DFT results

At the r2SCAN meta-GGA level, Zn$_3$Cu [P6$_3$/mmc] shows a bulk resistivity at room temperature of 3.9 uOhm cm.

At the GGA-PBEsol level, ScSb (scandium antimonide) [P6$_3$/mmc] shows a bulk resistivity at room temperature of 17.9 uOhm cm.

According to r2SCAN meta-GGA, ZrTa2W [P4/mmm] has a bulk resistivity at room temperature of 38.8 uOhm cm.

According to r2SCAN meta-GGA, SrPtAs [P-6m2] (remark: doubtful) has a bulk resistivity at room temperature of 35.0 uOhm cm.

According to r2SCAN meta-GGA, YRhPtPd [Pmmm] has a bulk resistivity at room temperature of 22.5 uOhm cm.

At the GGA-PBEsol level, Cu3Au-type Mg$_3$In shows a bulk resistivity at room temperature of 5.9 uOhm cm.

According to GGA-PBEsol, AgLaSn [I4/mmm] has a bulk resistivity at room temperature of 109.3 uOhm cm.

According to r2SCAN meta-GGA, BaSr$_3$Al$_8$ [P3m1] has a bulk resistivity at room temperature of 33.2 uOhm cm.

At the r2SCAN meta-GGA level, Ni$_5$AuSn$_2$ [Amm2] shows a bulk resistivity at room temperature of 12.6 uOhm cm.

At the GGA-PBEsol level, ZrTa2Al4 [I4/mmm] shows a bulk resistivity at room temperature of 37.9 uOhm cm.

According to GGA-PBEsol, Li [Im-3m] has a bulk resistivity at room temperature of 11.1 uOhm cm. In the lab, it shows a resistivity of 8.5 μΩ cm (bcc).

At the r2SCAN meta-GGA level, ScNi2P2 [P-3m1] shows a bulk resistivity at room temperature of 30.5 uOhm cm.

At the r2SCAN meta-GGA level, CaYPt$_2$ [P4/mmm] shows a bulk resistivity at room temperature of 6.8 uOhm cm.

According to r2SCAN meta-GGA, IrCu$_2$Zn [I4/mmm] (keeping the IrRh$_2$Zn lattice) has a bulk resistivity at room temperature of 15.4 uOhm cm.

According to r2SCAN meta-GGA, La$_2$Ni$_2$GeP [P$\bar{6}$m2] has a bulk resistivity at room temperature of 49.5 uOhm cm.

According to r2SCAN meta-GGA, La$_2$PSe [R$\bar{3}$m] has a bulk resistivity at room temperature of 21.2 uOhm cm.

At the GGA-PBEsol level, Au$_5$Ag [P4/mmm] shows a bulk resistivity at room temperature of 2.6 uOhm cm.

According to r2SCAN meta-GGA, Pt$_7$Sn [Fm$\bar{3}$m] has a bulk resistivity at room temperature of 28.9 uOhm cm.

According to GGA-PBEsol, Sr$_2$P [I4$_1$/amd] (remark: doubtful) has a bulk resistivity at room temperature of 205.7 uOhm cm.

According to GGA-PBEsol, Ag4Al [C2/m] has a bulk resistivity at room temperature of 5.1 uOhm cm.

At the r2SCAN meta-GGA level, Mo$_2$PtNi [Pmm2] (keeping the Mo$_2$PtAg lattice) shows a bulk resistivity at room temperature of 32.8 uOhm cm.

At the r2SCAN meta-GGA level, Hf3TiC2N2 [P-6m2] shows a bulk resistivity at room temperature of 45.5 uOhm cm.

At the GGA-PBEsol level, TaNb$_2$W$_3$C$_3$ [P3m1] shows a bulk resistivity at room temperature of 15.7 uOhm cm.

According to r2SCAN meta-GGA, RhGa [Pm$\bar{3}$m] (keeping the CoGa lattice) has a bulk resistivity at room temperature of 5.5 uOhm cm.